With rev-vdW-DF2, we obtain for CH3N(CH)NH adsorbed on the Pt(111) surface (remark: this method missed its lab check) a formation energy (against CH4(g), NH3(g) and H2(g)) of 2.97 eV.
With HSE06 ΔSCF on r²SCAN geometries, we obtain for an In atom (with a share of the trapped electrons; neighbours O at 2.08, 2.11 and 2.17 Å; nearest metal In at 2.69 Å; 2.64 Å from the defect) at an O vacancy holding one H (charge -1; as H on metal; the missing O was bonded to 3 In; nearest metals In at 2.1 Å, In at 2.2 Å, In at 2.3 Å, In at 2.6 Å and In at 3.6 Å) in amorphous mixed oxide of indium, gallium and zinc in the atomic proportions 10:1:1 (remark: not checked against measurements; a learned potential made the glass; it may ionize in a larger cell; metals trap two of the electrons, and in HSE06 such forms are almost never as stable as charge +1; without the cell's charged background, about 0.2 eV higher per unit of positive charge) a core-level In 3d binding-energy shift (relative to its element's mean in the defect-free film) of -0.13 eV.
Calculations on TiReSi (space group P-62m) (r2SCAN structure) with DFT (PBEsol) yield a mean Fermi velocity of 3.58 ×10⁵ m/s.
Calculations on a substrate-free Hf0.5Zr0.5O2 film with a thickness of 8 cation layers, cut parallel to the (011) plane of the polar Pca21 crystal (spontaneous polarization along c, Hf/Zr/Hf/Zr plane sequence, top and bottom surfaces each with 1 HF added per 37 Å²) with r²SCAN+rVV10 (remark: not checked against measurements; it may have no barrier to the lower form; sensitive to the arrangement of H; only metastable; the k-mesh can miss a band edge) yield an ionisation energy (polarization's positive face) of 6.43 eV, an ionisation energy (polarization's negative face) of 8.36 eV, an electron affinity (polarization's positive face) of 3.07 eV, an electron affinity (polarization's negative face) of 5.00 eV and a theoretical band gap (counting any surface states) of 3.36 eV.
With RPBE + dilute-defect thermodynamics with r²SCAN vibrations, we obtain for a Si interstitial in hexagonal pentatitanium trisilicide (space group P6_3/mcm) (most favourable hollow-site position identified, excluding dumbbell configurations) (remark: not checked against measurements) a log10 of the equilibrium concentration per lattice site at 400 °C (stoichiometric crystal) of -10.6, a log10 of the equilibrium concentration per lattice site at 400 °C (0.2 at.% excess Si) of -2.5 and a log10 of the equilibrium concentration per lattice site at 400 °C (0.2 at.% excess Ti) of -15.7.
Calculations on the reaction [C4H6O2]H* + RuO4 → [C4H6O2]ORuO2(OH)* at a full inhibitor layer of butanoic acid (bound by nPrCOOH + NH2* → C4H7O2* + NH3; 4.3 per nm²) on amorphous Si3N4 film surface with NH2 and NH site densities of 4.3 and 4.3 nm⁻², respectively (1.16 nm² of surface per supercell) with r²SCAN+rVV10 (remark: one patch of a glass that a learned potential made; the slab has a lower form) yield a reacting H-O distance at the transition state of 1.15 Å, a reacting C-O distance at the transition state of 2.52 Å and a reacting C-H distance at the transition state of 1.44 Å.
Calculations on an O atom (bonded to 2 In and 1 Zn; 3.00 Å from the defect) at an O vacancy holding two H (charge 0; as two H on metals; the missing O was bonded to 2 In and 2 Zn; nearest metals In at 2.2 Å, In at 2.2 Å, Zn at 2.6 Å, Zn at 3.1 Å and In at 3.7 Å) in amorphous mixed oxide of indium, gallium and zinc in the atomic proportions 2:1:2 with DFT (r2SCAN) (remark: not checked against measurements; a learned potential made the glass; with the core hole its sign may differ) yield an initial-state O 1s binding-energy shift (relative to its element's mean in the defect-free film) of -0.64 eV and an initial-state O 1s binding-energy shift (relative to the same atom without the defect) of -0.09 eV.
With B2GP-PLYP-D3(BJ)//ωB97X-D3(BJ), we obtain for the gas-phase ion-pair formation e⁻ + GaCp → Ga⁺ + Cp⁻ + e⁻ (remark: not checked against measurements) a thermochemical threshold energy at 0 K of 7.85 eV.
Calculations on single Ta atom on freestanding 1H-MoTe2 monolayer with one Te vacancy in the top Te layer (as adsorbed, incident from above) with r²SCAN+rVV10 (remark: this method missed its lab check) yield a height above the sheet's mid-plane of 1.80 Å.
With scalar-relativistic CCSD(T), we obtain for a pair of neutral K and W atoms in vacuum (lowest-lying state found, classical elastic scattering, repulsive part of the interaction, vs. relative kinetic energy) (remark: not checked against measurements; less sure, as one determinant describes the pair poorly) a momentum-transfer cross section (at 100 eV) of 4.32 Å², a momentum-transfer cross section (at 300 eV) of 2.65 Å² and a momentum-transfer cross section (at 1000 eV) of 1.43 Å².
With ωB97M-V//ωB97X-D3(BJ), we obtain for the removal of one hydrogen atom from an isolated TaO2H molecule to leave TaO2 (remark: not checked against measurements) a bond dissociation energy at 0 K of 3.09 eV.
In experiments on Ni2Si (Pnma), the work function is 4.79 eV (polycrystal). With r²SCAN+rVV10//rev-vdW-DF2, we obtain for the (110) face of orthorhombic dinickel silicide (space group Pnma) (outer planes as cut: Ni/Ni/Ni/Si at depths of 0.0/0.2/0.6/0.8 Å, axes: 5.0 × 3.7 × 7.0 Å) (remark: not checked against measurements) a work function of 4.67 eV.
Calculations on an adatom of Ni on free-standing monolayer 1T-PtS2 with rev-vdW-DF2 (remark: the same atoms are lower as another defect; not checked against measurements) yield a binding energy of the free neutral atom to the sheet (positive if bound) of 3.19 eV.
Calculations on the gas-phase reaction TaBr4 → TaBr3 + Br with a collision-limit estimate on r²SCAN-D4//PBE0-D3(BJ) with Lindemann falloff (remark: not checked against measurements; a ground state's spin is unsure) yield a log10 of an upper bound on the rate constant in s⁻¹ (300 °C, in 100 Pa of N2) of -17.5.
With RPBE, we obtain for Co substituting for Si at the Σ3 (112)[1-10] symmetric tilt grain boundary in fluorite CoSi2 (segregant areal density 0.96 nm^-2) (remark: not checked against measurements) a segregation energy from the same sort of site in bulk CoSi2 (negative if bound) (most stable site) of -0.80 eV.
Calculations on the gas-phase reaction ZnMe2(SMe2) → ZnMe2 + Me2S with ωB97M-V//PBE0-D3(BJ) (remark: not checked against measurements) yield a bond dissociation enthalpy at 298 K of 22.0 kJ/mol, a Gibbs energy of reaction at 298 K and 1 bar of -17 kJ/mol, a Gibbs energy of reaction at 500 K and 1 bar of -46 kJ/mol and a Gibbs energy of reaction at 700 K and 1 bar of -74 kJ/mol.